{"formula": "AcBiLi(10-11) surface", "sg": "P-6m2, #187", "xc": "r2SCAN+rVV10", "surface energy [J/m²]": 0.81}
{"formula": "Ga4K2O7", "sg": "C222_1, #20", "xc": "r2SCAN, on the structure from PBE0, of the electrons alone, at long wavelengths", "refractive index in r2SCAN": 1.731, "birefringence in r2SCAN": 0.032}
{"formula": "ordered Mg0.75Hg0.25O", "sg": "Cm, #8", "xc": "r2SCAN", "magnetic moment [μB per atom]": 0.00}
{"formula": "AgInTi4", "sg": "Cmmm, #65", "xc": "Meep, on r2SCAN", "contrast of the mask's dense lines [%]": 92.4, "mask's difference in best focus between two pitches [nm]": 11.7}
{"formula": "BeP4Si2Zn", "sg": "I-4, #82", "xc": "r2SCAN+rVV10", "largest acousto-optic figure of merit for longitudinal sound [10⁻¹⁵ s³/kg]": 5.18, "largest Brillouin figure n⁷p²/ρv [10⁻⁹ m² s/kg]": 265.2, "change of the mean refractive index with pressure [10⁻³ per GPa]": 1.07, "largest stress-optic coefficient [per TPa]": 18.8}
{"formula": "CGa6V10", "sg": "P-31m, #162", "xc": "r2SCAN", "shear modulus [GPa]": 104, "Young's modulus [GPa]": 257}
{"formula": "ordered AgIn0.5Ga0.5Se2", "sg": "I-4, #82", "xc": "phonons at Γ and the response to a field (r2SCAN)", "static permittivity, as AMSET was given it": 11.0, "polar phonon's effective energy [meV]": 23}
{"formula": "chalcopyrite BCuSe2", "case": "temperature: 300, mass of: Cu, mass: 39.3", "xc": "Boltzmann equation in r2SCAN, with Cu's mass set to 39.3", "share of the lattice thermal conductivity that is tunnelling between modes at 300 K by the Boltzmann equation in r2SCAN, with one element's mass changed [%]": 2.00, "share of the heat-carrying phonons' scattering that is by four-phonon collisions at 300 K by the Boltzmann equation in r2SCAN, with one element's mass changed [%]": 7.0, "free path beyond which half of the heat is carried at 300 K by the Boltzmann equation in r2SCAN, with one element's mass changed [nm]": 80.6, "lattice thermal conductivity along a at 300 K by the Boltzmann equation in r2SCAN, with one element's mass changed [W/(m K)]": 10.11, "lattice thermal conductivity along b at 300 K by the Boltzmann equation in r2SCAN, with one element's mass changed [W/(m K)]": 10.11, "lattice thermal conductivity along c at 300 K by the Boltzmann equation in r2SCAN, with one element's mass changed [W/(m K)]": 10.99}
{"formula": "Hg2Te3Zn", "sg": "Cc, #9", "xc": "r2SCAN", "electronic permittivity by r2SCAN": 12.81}
{"formula": "Se7Sn5", "sg": "C2/m, #12", "xc": "Boltzmann equation in r2SCAN+rVV10", "remark": "without scattering by electrons", "ratio of the best direction's lattice thermal conductivity to the worst's at 300 K by the Boltzmann equation in r2SCAN": 3.56, "lattice thermal conductivity in its worst direction at 300 K by the Boltzmann equation in r2SCAN [W/(m K)]": 0.49, "mean lattice thermal conductivity at 300 K by the Boltzmann equation in r2SCAN [W/(m K)]": 0.97, "mean lattice thermal conductivity in r2SCAN with dispersion forces at 300 K in grains of 20 nm [W/(m K)]": 0.678}
{"formula": "Cu4Si3Y", "sg": "P4/mmm, #123", "xc": "r2SCAN", "root-mean-square Fermi velocity [10⁵ m/s]": 8.37, "plasma frequency along a [eV]": 6.40, "plasma frequency along b [eV]": 6.40, "plasma frequency along c [eV]": 5.27}
{"formula": "InLi5S4", "sg": "Pmmn, #59", "xc": "r2SCAN+rVV10", "shear modulus [GPa]": 21, "Young's modulus [GPa]": 52}
{"formula": "CaCu2O4", "sg": "I41/a", "xc": "Boltzmann equation in r2SCAN+U", "share of the lattice thermal conductivity that is tunnelling between modes at 300 K by the Boltzmann equation in r2SCAN+U [%]": 1.98, "ratio of the best direction's lattice thermal conductivity to the worst's at 300 K by the Boltzmann equation in r2SCAN+U": 1.33, "lattice thermal conductivity in its worst direction at 300 K by the Boltzmann equation in r2SCAN+U [W/(m K)]": 15.11, "mean width of the phonons, as a share of their frequency, at 300 K by the Boltzmann equation in r2SCAN+U [%]": 0.96, "mean lattice thermal conductivity at 300 K by the Boltzmann equation in r2SCAN+U [W/(m K)]": 16.75}
{"formula": "CeAuCd", "sg": "P-62m", "xc": "r2SCAN", "remark": "the magnetic order is undecided", "magnetic moment [μB per atom]": 0.40}
{"formula": "AlFe3Mn4(100) surface", "sg": "Fmmm, #69", "xc": "r2SCAN", "surface energy [J/m²]": 1.89}
{"formula": "Al2Cr3Mn", "sg": "P4/mmm, #123", "xc": "r2SCAN", "shear modulus [GPa]": 97, "Young's modulus [GPa]": 216}
{"formula": "CuSb3Zr2", "sg": "P-4m2, #115", "xc": "the Boltzmann equation for a metal (on r2SCAN's electron-phonon coupling, with PBEsol's spin-orbit correction)", "mean free path of electrons at 300 K in r2SCAN, with any correction for spin-orbit coupling [nm]": 5.7, "phonon-limited resistivity at 300 K [μΩ cm]": 42.29, "resistivity at 300 K of a square wire 8 nm wide in r2SCAN, with any correction for spin-orbit coupling [μΩ cm]": 53.4, "Drude lifetime of the electrons at 300 K in r2SCAN, with any correction for spin-orbit coupling [fs]": 9.4, "ratio of the highest to the lowest resistivity by direction in r2SCAN, with any correction for spin-orbit coupling": 4.81, "phonon-limited resistivity at 300 K along the best direction in r2SCAN, with any correction for spin-orbit coupling [μΩ cm]": 31.12}
{"formula": "NaPZn", "sg": "P4/nmm, #129", "xc": "r2SCAN", "magnetic moment [μB per atom]": 0.00}
{"formula": "Ge2La3Ni2", "sg": "Immm, #71", "xc": "r2SCAN", "density [g/cm³]": 6.81, "energy above competing phases [meV/atom]": 38, "cohesive energy [eV/atom]": 4.81, "states at Fermi level [per eV per atom]": 0.81}
{"formula": "ordered Mg0.4Cd0.2Zn0.4S", "sg": "I-4m2, #119", "xc": "Meep, on r2SCAN with the gap of HSE06", "efficiency of a flat lens's zone at 633 nm [%]": 39.4}
{"formula": "FeMn2O5", "sg": "P2_1/m, #11", "xc": "r2SCAN+U", "shear modulus [GPa]": 71, "Young's modulus [GPa]": 186}
{"formula": "Rh2S3Sn3", "sg": "R-3, #148", "xc": "AMSET without the carriers' screening of phonons (r2SCAN's bands fitted to HSE06's, with spin-orbit coupling)", "share of polar phonons in the pure crystal's scattering of electrons at 600 K [%]": 91, "ratio of the best axis's peak power factor with electrons at 600 K by AMSET to the worst axis's at that doping": 2.4, "peak power factor with electrons at 600 K by AMSET along the best axis [μW/(cm K²)]": 30.3, "conductivity with 10¹⁹ electrons per cm³ at 600 K by AMSET [S/cm]": 12, "mobility with 10¹⁹ electrons per cm³ at 600 K by AMSET [cm²/(V s)]": 8}
{"formula": "tricalcium uranate", "sg": "P2_1/c, #14", "xc": "r2SCAN", "magnetic moment [μB per atom]": 0.00}
{"formula": "ordered BiTe0.5Se2.5", "sg": "P2_1/m, #11", "xc": "r2SCAN+D4", "shear modulus [GPa]": 7, "Young's modulus [GPa]": 18}